Task: estimate the DFT-r2SCAN result for Ag substituting for Si at the (011) twin boundary in C54 TiSi2 (0.88 solute atoms per nm², with a the shortest axis and c the longest).
Answer: minimum Ag–Si separation 2.38 Å, minimum Ag–Ti separation 2.63 Å, Bader partial charge on the Ag solute -0.66 e and additional expansion perpendicular to the boundary plane vs. the clean boundary 0.04 Å

Task: estimate the DFT-r2SCAN result for substitutional Ag on the Si site at the (112)[1-10] symmetric tilt grain boundary of C11b MoSi2 (areal solute density 1.22 atoms/nm²).
Answer: minimum Ag–Si separation 2.38 Å, minimum Ag–Mo separation 2.68 Å, Bader partial charge on the Ag solute -0.28 e and additional expansion perpendicular to the boundary plane vs. the clean boundary 0.02 Å